Computed values

Mo5W3 (P4mm), using the Ta3Mo5 cell parameters; HSE06 hybrid DFT; calculated band gap E_g: 0.0 eV
NbScV4 (F-43m); r2SCAN meta-GGA; wavenumber of the lowest-lying optical phonon at the Brillouin zone centre (negative if imaginary): -95.71 1/cm
WZnAl2 (I-4m2), -1% biaxial strain in the (001) plane; WC+SOC; calculated band gap E_g: 0.0 eV
Cl2Cs2F4Pt (I4/mmm), ε = +2% along [001], all other strain components zero; DFT-LDA; calculated band gap E_g: 1.9 eV
F3Li3MoSe3 (R3); HSE06 hybrid DFT; calculated smallest valence-to-conduction band gap at the same k-point: 0.605 eV
FePt2 (C2/m); DFT (PBEsol); lattice constant a: 3.836 Å; unit-cell edge length b: 3.836 Å; length of lattice vector c: 6.006 Å; density: 17.69 g/cc; avg. NN distance r_NN: 2.627 Å; average distance d_avg from Fe to the 12 nearest atoms: 2.656 Å
As2BiSb (R3m), ε = +1% along [1-100], all other strain components zero; r2SCAN+D3(BJ); wavenumber of the lowest-lying optical phonon at the Brillouin zone centre (negative if imaginary): 44.69 1/cm
TiV3 (Fm-3m); DFT (PBEsol); bulk modulus B: 171 GPa
rock salt BaO (Fm-3m), +2.4% biaxial strain parallel to (001); r2SCAN meta-GGA; calculated smallest valence-to-conduction band gap at the same k-point: 2.224 eV; vs expt.: unstrained BaO (NaCl type, Fm-3m): smallest direct gap 3.98 eV (single crystal, 2 K, direct gap at X point)
MnTe4Ti (P-3m1); HISS; calculated band gap E_g: 0.0 eV
MgNiP (P-6m2); HSE06 hybrid DFT; average volume per atom: 15 Å3/atom
CdMg2O4Zn (R3m); HSE06 hybrid DFT; calculated smallest valence-to-conduction band gap at the same k-point: 3.102 eV